## gadolinium bismuth oxide GdBiO$_{4}$ (P2$_{1}$/c), (001) face, 11.6 Å slab
DFT-r2SCAN results
E$_{surf}$: 1.18 J/m²

## Zr2PtNi2 (P4/mbm), (100) surface, 3.4 Å film
DFT-PBEsol results
E$_{surf}$: 2.27 J/m²

## Lu$_{5}$Ir$_{2}$ intermetallic (C2/c), (001) face, 10.4 Å slab
BLYP results
remark: doubtful: it includes the strain energy of another functional's geometry
E$_{surf}$: 1.11 J/m²

## L12 CrPt3 (Pm-3m), (111) surface, 8.9 Å film
AM05 results
remark: doubtful: it includes the strain energy of another functional's geometry
E$_{surf}$: 2.25 J/m²

## Au2In3 (P63/mmc), (0001) surface, 13.2 Å film
vdW-DF results
remark: doubtful: it includes the strain energy of another functional's geometry
E$_{surf}$: 0.56 J/m²

## ordered Cd$_{0.8}$Zn$_{0.2}$S$_{0.8}$Se$_{0.2}$ (Imm2), (010) face, 8.1 Å slab
PET-OMAD-S (machine-learned potential) results
E$_{surf}$: 0.39 J/m²

## ordered Mg$_{0.2}$Cd$_{0.4}$Zn$_{0.4}$S (Cm), (010) face, 7.9 Å slab
PET-MAD-S 1.6 (machine-learned potential) results
E$_{surf}$: 0.50 J/m²

## Ru$_{2}$RhCoAl$_{4}$ intermetallic (R3m), (11$\bar{2}$0) face, 8.3 Å slab
r2SCAN-L results
remark: doubtful: it includes the strain energy of another functional's geometry
E$_{surf}$: 2.26 J/m²